1. monoclinic NbBr4 (C2/m): r2SCAN+rVV10 nearest-neighbour bond length d(Nb–Br) 2.47 Å
2. trigonal WMo2Se2S4 (P3m1): r2SCAN+rVV10 nearest-neighbour bond length d(Mo–S) 2.41 Å, nearest-neighbour bond length d(W–Se) 2.51 Å